According to r2SCAN, a substitutional nickel impurity at the aluminum site (site 3 of 6) in MnCu3Al6 (P3m1, No. 156) (1/24 substitution) has a density of states within about 0.4 eV of the Fermi energy of 0.309 states/eV per atom, a spin polarization ratio near the Fermi energy of -34.33 %, a M_tot per cell of 9.289 μ_B and a largest single-site spin moment (m_max) of 2.785 μ_B. At the r2SCAN level, a substitutional copper impurity at the silver site in La6AuAg (C2/m, No. 12) (1/4 substitution) shows a density of states within about 0.4 eV of the Fermi energy of 1.126 states/eV per atom. At the r2SCAN level, Au5Sn (R32) shows a density of states within about 0.4 eV of the Fermi energy of 0.259 states/eV per atom. According to PBEsol, a neutral lanthanum vacancy (next to 4 As and 2 Se) in La4As3Se (P2/c, No. 13) (supercell size: 32 atoms) has a density of states within about 0.4 eV of the Fermi energy of 0.207 states/eV per atom. At the PBEsol level, a substitutional zinc impurity at the aluminum site (site 4 of 4) in Mo3Al8 (C2/m, No. 12) (1/24 substitution) shows a density of states within about 0.4 eV of the Fermi energy of 0.305 states/eV per atom. According to r²SCAN+rVV10, a substitutional zinc impurity at the nickel site (site 3 of 4) in MoNi9Al2 (P4/mmm, No. 123) (1/36 substitution) (remark: doubtful: the average over energy may be far from the value at the Fermi level itself, and can even change the other way) has a density of states within about 0.4 eV of the Fermi energy of 0.621 states/eV per atom. At the MS-PBEl level, Tl substituting for Al in MnAl12 (Im-3) (8.33% Tl) shows a density of states within about 0.4 eV of the Fermi energy of 0.303 states/eV per atom. According to r2SCAN, a substitutional vanadium impurity at the niobium site in Nb2Ni9Cu (P4/mmm, No. 123) (1/8 substitution) has a density of states within about 0.4 eV of the Fermi energy of 0.704 states/eV per atom. According to PBEsol, ScIn2Te4 (Imma, No. 74) has a density of states within about 0.4 eV of the Fermi energy of 0.400 states/eV per atom. According to PBEsol, a substitutional arsenic impurity at the palladium site in TiPd2 (I4/mmm, No. 139) (1/18 substitution) has a density of states within about 0.4 eV of the Fermi energy of 0.575 states/eV per atom. According to PBEsol, neutral aluminum on the indium site in ordered ZrIn0.5Al0.5 (P4/mmm, No. 123) (supercell size: 32 atoms) (remark: doubtful: the average over energy may be far from the value at the Fermi level itself, and can even change the other way) has a density of states within about 0.4 eV of the Fermi energy of 0.678 states/eV per atom. At the r2SCAN level, a substitutional platinum impurity at the copper site (site 3 of 3) in VPd6Cu5 (C2/m, No. 12) (1/15 substitution) shows a density of states within about 0.4 eV of the Fermi energy of 0.607 states/eV per atom. At the HSE06 level, a neutral Ni vacancy (next to 2 Hf, 9 Ni and 1 P) in HfNi11P (C2/m) (26-atom cell) shows a density of states within about 0.4 eV of the Fermi energy of 0.641 states/eV per atom. At the r2SCAN level, neutral rhodium on the phosphorus site in BaRh2P2 (I4/mmm, No. 139) (supercell size: 25 atoms) shows a density of states within about 0.4 eV of the Fermi energy of 0.395 states/eV per atom. According to HSE06, a substitutional copper impurity at the palladium site in Pd3In (Pm-3m, No. 221) (1/24 substitution) has a density of states within about 0.4 eV of the Fermi energy of 0.411 states/eV per atom. At the r2SCAN level, TaMo2MnRu2 (I4/mmm, No. 139) shows a density of states within about 0.4 eV of the Fermi energy of 0.934 states/eV per atom. At the r2SCAN level, Fe5Al2Si (Fmmm, No. 69) (remark: doubtful: the average over energy may be far from the value at the Fermi level itself, and can even change the other way) shows a density of states within about 0.4 eV of the Fermi energy of 0.531 states/eV per atom. According to HSE06, a neutral phosphorus vacancy (site 1 of 4) in Ta3Nb3As2P4 (Imm2, No. 44) (supercell size: 48 atoms) has a density of states within about 0.4 eV of the Fermi energy of 0.196 states/eV per atom. According to HSE12s, neutral nitrogen in an interstitial position in Mg2Au4AgZn (P4/mmm, No. 123) (supercell size: 32 atoms) has a density of states within about 0.4 eV of the Fermi energy of 0.218 states/eV per atom. At the N12 level, Sc8ZnCuSe2S4 (C2/m, No. 12) shows a density of states within about 0.4 eV of the Fermi energy of 0.568 states/eV per atom. At the HSE06 level, neutral hydrogen in an interstitial position in Ta2AlC (R3m, No. 160) (supercell size: 28 atoms) shows a density of states within about 0.4 eV of the Fermi energy of 0.262 states/eV per atom. According to r²SCAN+rVV10, a substitutional iron impurity at the cobalt site (11-fold site) in CaCo6As4 (P-6m2, No. 187) (1/18 substitution) has a density of states within about 0.4 eV of the Fermi energy of 0.519 states/eV per atom, a spin polarization ratio near the Fermi energy of -5.32 %, a M_tot per cell of 17.13 μ_B and a largest single-site spin moment (m_max) of 2.606 μ_B. According to optB88-vdW, Ca2Au2PSb (P3m1, No. 156) (remark: doubtful) has a density of states within about 0.4 eV of the Fermi energy of 0.281 states/eV per atom. According to TASK, CaHf3Pd12 (P4/mmm, No. 123) has a density of states within about 0.4 eV of the Fermi energy of 0.205 states/eV per atom. At the LDA level, a substitutional selenium impurity at the tellurium site (site 1 of 2) in Y4SiGeTe2 (P2/m, No. 10) (1/8 substitution) shows a density of states within about 0.4 eV of the Fermi energy of 0.250 states/eV per atom. According to PBEsol, NbRu2Cu (P4/mmm) has a density of states within about 0.4 eV of the Fermi energy of 0.907 states/eV per atom. At the r²SCAN+SOC level, a neutral carbon vacancy (next to 6 Nb) in Nb2WTiC4 (R3m, No. 160) (supercell size: 32 atoms) shows a density of states within about 0.4 eV of the Fermi energy of 0.343 states/eV per atom. According to AM05, a neutral magnesium vacancy (7-fold site) in Mg6La2Si3 (P31m, No. 157) (supercell size: 66 atoms) (remark: doubtful) has a density of states within about 0.4 eV of the Fermi energy of 0.326 states/eV per atom. At the r²SCAN+D3(BJ) level, a neutral oxygen vacancy (site 2 of 4) in W2TiVO8 (Imm2, No. 44) (supercell size: 36 atoms) shows a density of states within about 0.4 eV of the Fermi energy of 0.301 states/eV per atom, a spin polarization ratio near the Fermi energy of 16.30 %, a M_tot per cell of 3.641 μ_B and a largest single-site spin moment (m_max) of 1.478 μ_B. According to LDA, a neutral oxygen vacancy in SrW4O12 (Im-3m, No. 229) (supercell size: 34 atoms) (remark: doubtful) has a density of states within about 0.4 eV of the Fermi energy of 0.225 states/eV per atom. At the r2SCAN level, Sr2Ag3InGa4 (P-4m2, No. 115) shows a density of states within about 0.4 eV of the Fermi energy of 0.441 states/eV per atom. At the PBEsol level, a substitutional tin impurity at the bismuth site (site 1 of 2) in Ni2InBi (P-6m2, No. 187) (1/9 substitution) shows a density of states within about 0.4 eV of the Fermi energy of 0.637 states/eV per atom.